Calculated properties

- gas-phase ion-pair dissociation e⁻ + HfCl$_3$(O$_2$CH) → HfCl$_2$(O$_2$CH)⁺ + Cl⁻ + e⁻: r²SCAN-D4//ωB97X-D3(BJ) (remark: not checked against measurements) thermodynamic threshold energy at 0 K 8.30 eV
- Sc/Nb co-substituted Pca2₁ ZrO$_2$ (Sc on 3.12% of cation sites, Nb on 3.12% of cation sites), zero stress, single Zr$_{30}$ScNbO$_{64}$ SQS, single domain, axis 1 ∥ long axis, axis 3 ∥ P (fluorite reference): r2SCAN meta-GGA (remark: not checked against measurements) elastic modulus C44 85 GPa, elastic modulus C55 82 GPa, elastic modulus C66 120 GPa
- amorphous InGaZnO4, O atom (of a hydroxyl; neighbours Ga at 2.02 Å (which has 5 O), Zn at 2.02 Å (5 O), Ga at 2.08 Å (5 O); H at 0.970 Å; 0.97 Å from the defect) at interstitial H (charge +1; as a hydroxyl; nearest metals Ga at 2.4 Å, Ga at 2.7 Å, Zn at 2.7 Å, Ga at 2.8 Å and Ga at 3.2 Å), 1 eV broadening, energy scale calibrated to ZnO's measured peak: r²SCAN with a full core hole (remark: such values missed their lab check; a learned potential made the glass; includes a lasting rearrangement of the glass) oxygen K-edge XAS onset (0.25 Mb cross-section threshold) 534.15 eV, spectral centroid E$_c$ of the oxygen K-edge absorption in the range 528 to 548 eV 539.83 eV, O K-edge XAS peak position (1st of 2 peaks) 536.3 eV, position of the 2nd of 2 oxygen K-edge absorption peaks 542.8 eV
- surface-fluorinated monoclinic HfO$_2$($\bar{1}$11) (F coverage: 18.3 atoms/nm²), ligand transfer F* + AlCl(CH3)2 → CH3* + AlFCl(CH3), which hands CH3 to a top Hf atom (originally bonded to 5 F and 3 O; already with 1 CH3 in place of as many F), in-plane supercell area: 1.31 nm2: r²SCAN+rVV10 (remark: not checked against measurements; the starting surface has a lower form; the surface is metastable, as it has a lower form) reactant adsorption energy before reaction (negative means binding) -1.52 eV, energy of the separated products relative to the separated reactants, in the most stable surface configuration found 0.82 eV
- gaseous LaCl3(NH3)⁺, doublet, cation of: amminetrichlorolanthanum: ωB97X-D3(BJ) maximum Hirshfeld spin population ρ$_s$(Cl) 0.52, Hirshfeld spin on the ammonia ligand 0.00
- aqueous Si(OH)$_3$-F + H2O reaction (Si–F cleavage assisted by NH$_3$), 3 additional explicit H₂O, etchant at 1 mol L⁻¹, associative reaction path: ωB97M-V/SMD//B3LYP-D4 (remark: this method missed its lab check) ΔG of the product complex vs. separated reactants (25 °C) -0.3 kJ mol⁻¹
- bare W(110), reaction Hf(NMe2)4 → C8H23HfN4* + H* (by C-H scission; Hf(NMe2)4 = tetrakis(dimethylamido)hafnium) at a full inhibitor layer of methanesulfonic acid (bound by MeSO3H → CH3SO3* + ½ H2; 6.1 per nm²), less one molecule per cell,, 1.48 nm² cell, gas at 10 Pa: transition-state theory on optB88-vdW//r²SCAN+rVV10 (remark: not checked against measurements; a lower path may exist; an unconfirmed saddle; its electronic state is in doubt; the inhibitors move aside, over an unknown barrier; with estimated vibrations) Arrhenius activation energy of the surface reaction starting from the adsorbed state at 250 °C 1.50 eV, decadic logarithm of the rate coefficient in s⁻¹ for reaction out of the adsorbed state at 250 °C -6.0
- gas-phase reaction SiH(NMe2)3 → Si(NMe2)3 + H: PBE0-D3(BJ) interatomic distance from silicon to the hydrogen atom of the leaving ligand in the reactant 1.490 angstrom, sum of Wiberg-Mayer bond orders to the leaving ligand 0.85, reciprocal of the compliance constant of the bond that breaks 272 N/m, Bader charge of the leaving ligand in the reactant -0.70 e, electronic dissociation energy to frozen fragments 399 kJ mol⁻¹
- the gas-phase dissociative ionization e⁻ + WO2Me2 → WO2Me + CH3⁺ + 2 e⁻: B2GP-PLYP-D3(BJ)//ωB97X-D3(BJ) (remark: not checked against measurements) thermodynamic threshold energy at 0 K 13.34 eV
- amorphous In-Ga-O with In:Ga = 3:1, O atom (bonded to 4 In; 4.00 Å from the defect) at an O vacancy (charge 0; the missing O was bonded to 1 In and 2 Ga; nearest metals Ga at 1.5 Å, In at 1.9 Å, Ga at 2.4 Å, Ga at 2.7 Å and Ga at 3.5 Å): HSE06 on r²SCAN geometries (remark: such values missed their lab check; a learned potential made the glass; the sign means little, as η is near 1) ¹⁷O C_Q -1.56 MHz
- N_S in free-standing monolayer 1T-PtS$_2$: HSE06 hybrid DFT (remark: a hybrid suits the metal reservoir poorly; not checked against measurements) neutral formation energy from N$_2$ gas and α-S 3.35 eV
- Mn-doped 2H-WSe$_2$ monolayer (free-standing) with Mn replacing W and a neighbouring adsorbed H atom: dielectric-dependent range-separated hybrid r²SCAN (remark: the same atoms are lower as another defect; such values missed their lab check) (1-/2-) double acceptor level above the valence band 2.74 eV, (1-/2-) double acceptor level below the conduction band -0.16 eV, CTL (-1/-2) w.r.t. vacuum -3.03 eV